{"compound": "bare β-Ga2O3(010)", "system": "F atom (bonded to Mo, and to Ga of the surface; one of 3 alike) of intact adsorbed MoF6, coverage 0.73 per nm²", "method": "r2SCAN+rVV10", "remark": "the surface is metastable, as it has a lower form; partly dissociated, with a bond stretched by over 18%; at best metastable, as a reacted form is lower; a bond of the surface opens", "r(F-Mo) [Å]": 2.10, "r(F_ads–Ga_surf) [Å]": 1.86, "Δz above the uppermost heavy atom of the adsorbate-free surface [Å]": 1.5}